[HSE06 (partly with r2SCAN force constants) + T-matrix and Boltzmann transport] beta-CSi, Mn at the C position, charge state +1, 2 unpaired electrons, off-site Mn resembling a vacancy-interstitial pair, free-carrier scattering neglected, defect concentration 1 × 10²⁰ cm⁻³ (remark: the same calculation in r2SCAN missed its lab check on dopants that give free carriers; the defect's scattering is probably a little low; leaves out scattering by the defect's spin or reorientation; from a small supercell, whose images affect the defect strongly): average inverse phonon lifetime due to defects at 2 THz = 0.60 ns⁻¹, average inverse phonon lifetime due to defects at 3 THz = 5.0 ns⁻¹, average inverse phonon lifetime due to defects at 4 THz = 83 ns⁻¹, average inverse phonon lifetime due to defects at 6 THz = 220 ns⁻¹, average inverse phonon lifetime due to defects at 8 THz = 210 ns⁻¹, average inverse phonon lifetime due to defects at 12 THz = 150 ns⁻¹